DFT results

When As2TeSe2 [C2/m, #12] is calculated with a photovoltaic cell's simulation (drift-diffusion, with HSE06's gap and AMSET on r2SCAN's bands), the power conversion efficiency under 638 nm laser illumination is 22.1 %, the FF under 638 nm laser irradiation is 75 %, the short-circuit current per unit incident power under 638 nm laser illumination is 514 mA/W and the PV cell open circuit voltage under laser light (λ = 638 nm) is 0.57 V.